Calculated properties

Al2O3/GaN(0001) stack, O atom (bonded to 3 Al at 1.78 to 1.85 Å; 3.5 Å from the defect's centre; 1.4 Å into the amorphous Al2O3 from the interface at the N face (000-1) of GaN) at an N dangling bond (backed by three Ga) with O in place of the N (charge 0; 1.2 Å into the GaN from the interface at the N face (000-1) of GaN) in a stack
functional: HSE06 ΔSCF
remark: atoms' shifts narrowly missed their lab check; one small model of the interface; the glass has partly ordered
O 1s binding energy shift relative to the average inside the defect-free amorphous Al2O3: 0.68 eV

2H-MoS2 (P63/mmc), vacancy of S next to interstitial H, 2H polytype, at the measured lattice, charge -1, C3v symmetry, local vibrational mode: the 2nd highest of 2, 2-fold degenerate
functional: HSE
mode frequency (harmonic): 518 cm⁻¹

zincblende GaP, ruthenium at the gallium position, q = +1, without phonon-carrier scattering
functional: r2SCAN + T-matrix and Boltzmann transport
remark: this method missed its lab check on dopants that give free carriers; the defect's scattering is probably a little low
300 K lattice thermal conductivity at a defect density of 1E17 cm-3: 104 W m⁻¹ K⁻¹
κph (T = 300 K, n_def = 1 × 10¹⁸ cm⁻³): 103 W m⁻¹ K⁻¹
lattice thermal conductivity (LTC) with 1 × 10^19 defects/cm^3 at room temperature: 100 W m⁻¹ K⁻¹
lattice heat conductivity for 1 × 10²⁰ defects per cubic centimetre at room temperature: 80.6 W m⁻¹ K⁻¹
kL (300 K, defect conc. 1e21 cm⁻³): 39.7 W m⁻¹ K⁻¹

a-InGaO (In:Ga = 2:1), O atom (bonded to 2 In and 1 Ga at 1.92 to 2.13 Å) (the higher in coupling of 2 such), quenched sample no. 3, free of defects
functional: LAK on r2SCAN geometries
remark: such values missed their lab check; a learned potential made the glass
¹⁷O quadrupole coupling C_Q (eQV_zz/h): 4.35 MHz

interstitial H in non-crystalline Ga2O3, independent structural model 8 with 180 atoms
functional: DD-PBE0 + transition-state theory with r2SCAN prefactors
remark: a learned potential made the glass; the activation energy is too high, to judge by measurements
log D (base 10, D in cm²/s) for the +1 charge state at 100 °C: -17.5
log D (base 10, D in cm²/s) for the +1 charge state at 200 °C: -14.2
log D (base 10, D in cm²/s) for the +1 charge state at 300 °C: -12.1
log D (base 10, D in cm²/s) for the +1 charge state at 400 °C: -10.7

palladium silicide Pd2Si (P-62m), chlorine hopping between interstitial positions, the diffusing chlorine pushes a host palladium atom off its site and takes its place along the way
functional: RPBE on rescaled r2SCAN geometries
remark: not checked against measurements; the whole cell distorts at a saddle, so it may depend much on the cell's size; the small cell strains the saddle, raising its energy; the barrier within one plane is at rougher settings; one hop wasn't confirmed by a DFT saddle, so a barrier may be higher; a lower path may have been missed
migration energy Em within the (001) plane excluding ZPE: 1.87 eV
Em in the (001) plane (incl. r2SCAN ZPE): 1.87 eV

monoclinic ZrO2 (P21/c), Mn on Zr's site, charge +1, spin 2, about C1 symmetry, nucleus: O with 1 Mn at 1.83 Å and 2 Zr at 2.13 to 2.20 Å, 1.83 Å from the atom with the most spin
functional: r2SCAN on HSE06 geometries
¹⁷O quadrupole coupling constant: -3.46 MHz
local spin population from Voronoi analysis: 0.154 electrons

monoclinic HfO2 (P21/c), arsenic interstitial, charge state +3, free-carrier scattering neglected, defect concentration 1 × 10²⁰ cm⁻³, directionally averaged
functional: PBEsol (partly with r2SCAN force constants) + T-matrix and Boltzmann transport
remark: the same calculation in r2SCAN missed its lab check on dopants that give free carriers; the defect's scattering is probably a little low; the host's anharmonic force constants fit less well than usual
phonon thermal conductivity at 200 K: 13.5 W m⁻¹ K⁻¹
phonon thermal conductivity at 400 K: 7.50 W m⁻¹ K⁻¹
phonon thermal conductivity at 600 K: 5.41 W m⁻¹ K⁻¹

V_Ta migration along the (10-11) twin boundary of WC-structure TaN
functional: GGA-PBEsol
remark: not checked against measurements
migration barrier Em, [1-210] direction: 2.08 eV
migration barrier Em, [10-1-2] direction: 3.72 eV
lowest-direction migration energy relative to bulk: 0.20 eV
migration barrier in the easiest direction minus the bulk's, plus the segregation energy: -0.82 eV

polar orthorhombic ZrO2 (space group Pca2_1) with 3.12% of the cations replaced by Sc and 1.56% of the anions replaced by Cl, zero stress, one Zr31ScO63Cl SQS supercell, coherent switching, oxygen moving across the cation planes, Pbcm pathway
functional: r²SCAN
remark: not checked against measurements
polarisation switching barrier: 126.4 meV per formula unit
E_reversed − E_initial (dopants fixed in place): 0.0 meV per formula unit
spontaneous polarisation along c, taken as half the switched charge: 65.5 μC/cm²

Ga_Cd-doped wurtzite CdS (P63mc, 2.78% of Cd sites, 5.5×10²⁰ cm⁻³), ordered neutral dopants, r2SCAN+rVV10 lattice parameters of the pristine host, spin-orbit coupling neglected
functional: LAK on r2SCAN geometries
remark: not checked against measurements
EF − E_CBM of the pure host at equal electron concentration with a homogeneous compensating background charge: 0.887 eV

hafnium zirconium oxide HfZrO4 (Pc), defect pair of aluminum at the zirconium position and silicon at the hafnium position, polar orthorhombic phase, Hf and Zr in alternate (001) planes, charge -1, C1 symmetry, atom: the defect's Si, with 5 O as neighbours
functional: r²SCAN
largest wavenumber from the one-atom partial Hessian (rest of the lattice frozen): 487 cm⁻¹
Einstein-oscillator wavenumber ν̃_E for one atom vibrating along its second-stiffest axis in an otherwise rigid lattice: 482 cm⁻¹
lowest vibrational wavenumber from the single-atom partial Hessian (all other atoms frozen): 442 cm⁻¹
ωE (stiffest axis, all other atoms clamped, 96-site cell, 1 k-point): 505 cm⁻¹